Calculated properties

## amorphous SiO2 surface bearing 1.4 free OH groups per square nanometer, etch step (*O)2SiF2 + HF(g) + H2O(g) → (*O)SiF3 + *OH + H2O(g) (HF breaking the Si-O back bond, with H2O as the proton's relay; once the site has reacted with 1 HF), central Si with r(Si–F) = 1.58, 1.58 Å and r(Si–O) = 1.59, 1.60 Å before reaction, scissile bond 1.60 Å, A_cell = 1.45 nm²
r2SCAN+rVV10 results
remark: not checked against measurements; a better way to the gas may need less; one patch of a glass that a learned potential made; one site of one small amorphous model; the surface is metastable, as it has a lower form
energy required to desorb the volatile reaction product: 1.21 eV